Calculated properties

We ran DFT (r2SCAN) on Ti2Ag (I4/mmm, #139) and found that its DOS near E_F (about ±0.2 eV) is 0.603 states/eV per atom, its average Fermi velocity is 3.568 10⁵ m/s, its Drude ħω_p (rms average over x, y and z) is 3.962 eV, its intraband plasma frequency ω_p (E ∥ ab) is 3.677 eV, its ħω_p,c is 4.479 eV and its mean ρ_0 × λ over crystal directions is 14.74 10⁻¹⁶ Ω m². We ran DFT (r2SCAN) on B2 RhAl (Pm-3m) (at 4.5 GPa) and found that its DOS near E_F (about ±0.2 eV) is 0.230 states/eV per atom, its average Fermi velocity is 6.287 10⁵ m/s, its Drude ħω_p (rms average over x, y and z) is 5.025 eV and its mean ρ_0 × λ over crystal directions is 17.31 10⁻¹⁶ Ω m².